Computed values

Within PBEsol, the band of the umbrella of GeH3 bonded to Ge (one mode per cell) at the reacting site before the step GeH3* → GeH* + H2(g) (at the two atoms of one dimer (Ge-GeH3 and Ge-H)) on otherwise H-covered Si(001)-2×1 (2.4 nm² cell) is found to have a vibrational frequency in the harmonic approximation of 729 1/cm. The band of the O-H stretch of OH bonded to Hf (the lower in wavenumber of 2 such; one mode per cell) at the reacting site after the step Hf-O-H* + SiH3(NiPr2) → Hf-O-SiH3* + HNiPr2 (earlier: HfCl4 binds at O-H and loses Cl as HCl, then H2O replaces the grafted group's Cl with OH, releasing HCl (three times)) on (101) surface of α-cristobalite SiO2 with 4.9 Q³ silanols/nm² (slab model with a cell area of 1.6 nm²) was studied in r2SCAN+rVV10 (remark: such values missed their lab check in r2SCAN+rVV10; the product may have lower forms), where its vibrational frequency in the harmonic approximation equals 3813 1/cm, its Morse-corrected vibrational frequency equals 3629 1/cm and its harmonic wavenumber with deuterium substituted for hydrogen equals 2775 1/cm.